First-principles data

When the complex formed by the O self-interstitial and a Ge-on-Si substitution in alpha-quartz SiO2 (charge state -1, C1 symmetry) is calculated with PBEsol at r2SCAN's lattice, the bond length O-Si (at the defect) is 1.802 Å.
When one CO2 molecule in amorphous porous organosilicate (SiCOH) with a 2:3 molar ratio of methyl groups to silicon (Si27C18O45H54 structural model) (static, min.-energy site, 1 cell, d(center–nearest atom) = 2.5 Å in pristine glass, min. contact d(C···H) = 2.78 Å) is calculated with r2SCAN+rVV10 (remark: the glass is a bond-switching model), the harmonic wavenumber of the guest with the glass held still (7th highest mode) is 70 cm-1, the harmonic wavenumber of the guest with the glass held still (8th highest mode) is 40 cm-1 and the harmonic wavenumber of the guest with the glass held still (9th highest mode) is 40 cm-1.
When a surface Si atom (bonded to 3 Si, and to N of the adsorbate; 0.4 Å below the adsorbate-free surface's top heavy atom) beside the adsorbed product of the step Hf(NEtMe)4 → Hf(NEtMe)3* + NEtMe* on clean (100) surface of silicon with p(2×2) ordering of buckled dimers (0.85 nm⁻² coverage) is calculated with r2SCAN+rVV10 (remark: the product may have lower forms), the shortest bond length Si-Si is 2.36 Å, the longest bond length Si-Si is 2.39 Å and the bond length Si-N (to the adsorbate) is 1.87 Å.
We ran RPBE + dilute-defect thermodynamics with r2SCAN vibrations on a Nb vacancy in NbAl3 (I4/mmm, #139) (tetragonal D0_22-ordered, space group I4/mmm (No. 139)) (remark: the same calculation in r2SCAN missed its lab check on diffusion in compounds) and found that its log10 of the equilibrium concentration per lattice site at 400 °C (stoichiometric crystal) is -11.5, its log10 of the equilibrium concentration per lattice site at 400 °C (0.2 at.% excess Al) is -2.6 and its log10 of the equilibrium concentration per lattice site at 400 °C (0.2 at.% excess Nb) is -18.3.
When the gas-phase dissociation MoCp2(NH2) → MoCp2 + NH2 is calculated with PBE0-D3(BJ)//ωB97X-D3(BJ) (remark: not checked against measurements), the bond dissociation energy at 0 K is 2.25 eV.
We ran scalar-relativistic r2SCAN on the Br + Kr system (two neutral atoms in free space) (lowest-energy spin-unrestricted solution found) and found that its expectation value of S² (2.2 Å apart) is 0.75, its expectation value of S² (2.4 Å apart) is 0.75, its expectation value of S² (2.6 Å apart) is 0.75, its expectation value of S² (2.8 Å apart) is 0.75 and its expectation value of S² (3 Å apart) is 0.75.
We ran r2SCAN on a free-standing 0.7 nm thick (10-10) film of Ru (P63/mmc, #194) (6-layer slab, Ru-terminated on both sides with an as-cut outer interlayer spacing of 0.78 Å, ordered N adlayer on the top surface at 8.7 atoms/nm²) (remark: magnetic here, unlike the bulk, perhaps spuriously) and found that its height of N above the film's highest atom is 0.86 Å and its shortest distance from adsorbed N to Ru is 1.90 Å.
When HfO2, tetragonal, S.G. P42/nmc, cation sites 12.5% Gd and 12.5% Nb (fully relaxed, single Hf24Gd4Nb4O64 SQS) is calculated with r2SCAN+rVV10 (remark: the tetragonal cell is distorted, and is tetragonal only on average), the mean Born effective charge of Gd is 4.09 e, the mean Born effective charge of Hf is 5.31 e, the mean Born effective charge of Nb is 5.93 e and the mean Born effective charge of O is -2.62 e.
When a Zn atom (bonded to 4 O at 1.96 to 2.01 Å) in low-density amorphous InGaZnO4 (5.24 g/cm³) (undefected host, quenched structure no. 7) is calculated with r2SCAN (remark: such values missed their lab check; a learned potential made the glass; the sign means little, as η is near 1), the quadrupole coupling C_Q of ⁶⁷Zn is 15.6 MHz and the field-gradient asymmetry η is 0.98.
We ran r2SCAN+rVV10 on the reaction Si2H6(g) → SiH3* + SiH3* (dissociative adsorption; SiH3 goes to the Si atom and SiH3 to the Ga atom) at the two atoms of one dimer (bare Si and bare Ga) on otherwise H-covered Si(001)-2×1 (2.36 nm² cell) (remark: this method missed its lab check on barriers) and found that its activation barrier (from the adsorbed state) is 0.50 eV, its transition-state energy (relative to the separated reactants) is 0.05 eV, its reverse barrier is 1.31 eV and its overall barrier (largest rise from any state to a later one) is 0.50 eV.
We ran HSE06-D3(BJ)//r2SCAN+rVV10 on tricarbonyl(trimethylenemethane)ruthenium adsorbed on a full inhibitor layer of benzoic acid (bound by PhCOOH + NH2* → C7H5O2* + NH3; 4.3 per nm²) on amorphous Si3N4 film surface with NH2 and NH site densities of 4.3 and 4.3 nm⁻², respectively (slab cell with a surface area of 1.16 nm²) (remark: not checked against measurements; one patch of a glass that a learned potential made; the slab has a lower form) and found that its molecular adsorption energy (negative if bound) is -0.54 eV.
We ran harmonic transition-state theory on r2SCAN+rVV10//rev-vdW-DF2 on the dissociation step *Al(CH3)3F → *Al(CH3)2F + *CH3 on the (110) facet of IrAl terminated by both Al and Ir (remark: the same calculation in rev-vdW-DF2 missed its lab check on barriers; no saddle was found on the path) and found that its log10 of the backward rate constant in s⁻¹ (300 °C, per site at unit coverages) is 8.0.